Simulation summary

| compound | case | method | remark | result |
|---|---|---|---|---|
| adsorbed AlO on Ru(0001) | - | rev-vdW-DF2 | - | adsorbate net charge from Bader charge analysis 0.04 e; work function change upon adsorption at one adsorbate per 1.02 nm² -0.41 eV; highest harmonic vibrational frequency of the adsorbate 599 cm-1 |
| SiH₃ adsorbate on a Mo/Si-terminated (110) slab of tetragonal MoSi₂ | - | rev-vdW-DF2 | - | adsorbate net charge from Bader charge analysis -0.20 e; work function change upon adsorption at one adsorbate per 1.25 nm² 0.05 eV; highest harmonic vibrational frequency of the adsorbate 2117 cm-1 |
| Si₂H₆ on the clean rutile SnO₂(110) surface | associative (non-dissociative) adsorption at 0.78 nm⁻² | r2SCAN+rVV10 | at best metastable, as a reacted form is lower in r2SCAN+rVV10; some Bader basins are ill defined | Q_Bader(adsorbate), net 0.16 e |
| TiH(NH₂)Cl adsorbed on the N/Ti termination of TiN(100) | - | rev-vdW-DF2 | - | adsorbate net charge from Bader charge analysis -0.25 e; work function change upon adsorption at one adsorbate per 1.07 nm² 0.17 eV; highest harmonic vibrational frequency of the adsorbate 3432 cm-1 |